First-principles data

additional Ti atom in carbon-doped oxide (SiCOH) with one methyl per Si atom, charge state q = +1, arithmetic mean over cells | r²SCAN (remark: the glass is a bond-switching model) | Bader charge of Ti in the initial-state minimum before the hop 1.78 e | total magnetization at the starting point of the migration path 1 Bohr magnetons | NN distance of Ti (initial state, IS, of the migration path) 1.72 Å | strain energy of the glass in the initial state of migration 5.87 eV
Ta₅N₆ (P6₃/mcm), Ti in an interstitial position (Tiᵢ) | r²SCAN | Bader charge on Ti 1.74 e | local magnetic moment on Ti 0 Bohr magnetons | relaxation volume 4.5 Å^3 | nearest Ti–N separation 2.14 Å
TiN(001)/a-ZrO₂/TiN(001) MIM structure with 5.2 added oxygen atoms per nm², Ti atom (bonded to 5 N at 2.03 to 2.16 Å and 1 O at 2.19 Å; bonded to the added O; 2.1 Å into the electrode from the electrode's outer plane) at O on N's site (4.3 Å into the electrode from the electrode's outer plane) in a stack | r²SCAN (remark: one small model of the interface) | Ti Bader charge (ground state) 1.92 e
β-gallium sesquioxide (C2/m), C-Ti pair (CO–TiGa), charge -1, on the O site with 4 Ga at 1.87 to 2.07 Å and the Ga site with 6 O at 1.94 to 2.07 Å, atom: Ti with 5 O at 1.91 to 2.22 Å and 1 C at 1.93 Å, part of the defect | r²SCAN | net Bader charge on Ti in the ground state 2.16 e